* barium strontium titanium oxide (BaSrTi2O6) in P4mm, neutral vacancy on the titanium sublattice (6-fold site), 40-atom cell, from the pure elements: LAK (remark: doubtful: it includes the strain energy of another functional's geometry) E_f 15.7 eV